Relaxed structures from a DFT study of the reaction O-H* + SiMe4 → O-SiMe3* + CH4 (first ligand exchange) on hydroxylated α-Al2O3(0001), with 15.3 bridging OH per nm²

They can include metastable forms, forms that only their symmetry keeps from distorting, and reference structures, such as a clean host or a free molecule. Many lattices were held, and may come from another functional. Learned potentials proposed many of the starting structures, and made any amorphous part.

A slab (49 Al, 3 C, 29 H, 84 O and 1 Si atoms), relaxed in r2SCAN+rVV10 with the first 35 atoms held:
166
Lattice="12.5758 0 0 -6.2879 10.891 0 0 0 25" pbc="T T F"
Al 0.001 0 6
Al 8.085 1.556 6
Al 3.594 3.112 6
Al -0.897 4.668 6
Al 7.187 6.224 6
Al 2.696 7.78 6
Al -1.796 9.335 6
O 11.002 0.59 6.137
O 1.299 1.069 6.137
O 3.871 1.453 6.137
O 6.511 2.146 6.137
O 9.383 2.625 6.137
O -0.621 3.009 6.137
O 2.019 3.702 6.137
O 4.892 4.181 6.137
O 7.464 4.565 6.137
O -2.472 5.258 6.137
O 0.401 5.737 6.137
O 2.972 6.121 6.137
O 5.612 6.814 6.137
O -4.091 7.293 6.137
O -1.519 7.677 6.137
O 1.121 8.369 6.137
O 3.994 8.848 6.137
O 6.565 9.233 6.137
O -3.37 9.925 6.137
O -0.498 10.404 6.137
O 2.074 10.788 6.137
Al 5.39 1.038 7.002
Al 0.899 2.594 7.002
Al 8.984 4.149 7.002
Al 4.492 5.705 7.002
Al 0.001 7.261 7.002
Al -4.49 8.817 7.002
Al 3.594 10.373 7.002
Al 2.695 0.518 7.281
Al 10.78 2.071 7.278
Al 6.292 3.631 7.277
Al 1.797 5.191 7.279
Al -2.695 6.744 7.273
Al 5.388 8.298 7.281
Al 0.902 9.852 7.277
O 4.275 0.073 8.282
O 6.788 0.557 8.274
O 9.603 0.928 8.275
O -0.211 1.622 8.28
O 2.296 2.125 8.296
O 5.111 2.493 8.287
O 7.872 3.173 8.277
O 10.379 3.667 8.27
O 0.622 4.04 8.286
O 3.381 4.724 8.283
O 5.888 5.219 8.283
O 8.697 5.598 8.272
O -1.127 6.293 8.257
O 1.398 6.783 8.271
O 4.211 7.149 8.277
O 6.971 7.846 8.279
O -3.097 8.343 8.274
O -0.289 8.716 8.271
O 2.483 9.398 8.275
O 4.995 9.892 8.275
O -4.773 10.272 8.28
Al 8.094 1.545 9.147
Al -0.912 4.672 9.13
Al 7.192 6.222 9.149
Al 0.001 0 9.151
Al 3.603 3.113 9.154
Al 2.699 7.778 9.176
Al -1.801 9.338 9.151
Al 5.399 1.033 9.607
Al 0.9 2.603 9.621
Al 8.977 4.139 9.602
Al 4.495 5.708 9.603
Al -0.015 7.282 9.586
Al -4.493 8.816 9.609
Al 3.595 10.35 9.612
O 0.147 5.631 10.385
O 2.975 6.304 10.441
O -1.531 7.906 10.443
O 1.306 8.245 10.441
O 8.367 0.108 10.456
O 11.194 0.468 10.464
O 1.119 0.975 10.475
O 3.866 1.685 10.456
O 6.712 2.028 10.452
O 9.201 2.508 10.459
O -0.629 3.222 10.456
O 2.223 3.626 10.544
O 4.698 4.094 10.516
O 7.469 4.784 10.456
O -2.306 5.134 10.457
O 5.81 6.691 10.46
O 8.305 7.187 10.462
O 3.803 8.725 10.462
O 6.568 9.457 10.463
O -3.186 9.815 10.468
O -0.682 10.296 10.463
Al 1.661 5.264 11.298
Al 2.699 0.514 11.378
Al 10.779 2.055 11.382
Al 6.325 3.624 11.378
Al -2.676 6.741 11.378
Al 5.373 8.284 11.37
Al 0.92 9.824 11.377
Al 12.553 0.008 11.723
Al 8.073 1.548 11.715
Al 3.617 3.109 11.726
Al -0.951 4.657 11.7
Al 7.182 6.247 11.717
Al -1.805 9.349 11.722
Al 2.6 7.681 11.802
O 5.176 2.604 12.508
O 0.607 4.227 12.546
O 4.241 7.256 12.527
O -0.259 8.867 12.53
O 6.954 0.419 12.602
H 4.857 0.578 12.617
O 9.614 1.076 12.555
O -0.422 1.532 12.629
O 7.688 3.077 12.624
O 10.519 3.531 12.606
H 8.463 3.668 12.648
O 6.098 5.092 12.628
O 8.727 5.773 12.563
O -1.292 6.199 12.594
O 1.592 6.5 12.587
H -0.467 6.731 12.607
O 6.765 7.763 12.621
O -2.921 8.216 12.614
H 7.517 8.381 12.643
O 2.273 9.271 12.63
O 5.139 9.757 12.606
H 3.054 9.852 12.637
O -4.759 10.45 12.569
O -2.209 10.881 12.619
O 2.504 2.018 12.662
H 0.318 2.164 12.665
H 3.976 5.392 12.748
O 3.446 4.585 13.008
H 0.749 4.889 13.241
H 7.347 0.102 13.42
H 2.964 1.616 13.407
H 5.419 2.736 13.423
H -1.63 3.265 13.426
H 6.563 4.774 13.407
H 4.384 7.518 13.438
H -2.49 7.911 13.418
H 5.531 9.458 13.431
H 9.784 1.328 13.463
H 8.882 6.054 13.466
H -0.007 8.932 13.451
H -4.608 10.703 13.48
Si 3.282 4.578 14.708
H 1.213 3.196 14.823
H 3.051 7.016 14.959
H 4.769 6.525 15.139
H 4.301 2.304 15.163
H 5.539 3.577 15.216
H 0.865 4.893 15.213
C 1.598 4.089 15.321
C 4.491 3.346 15.441
C 3.73 6.259 15.362
H 1.698 3.877 16.392
H 4.393 3.398 16.531
H 3.624 6.249 16.452
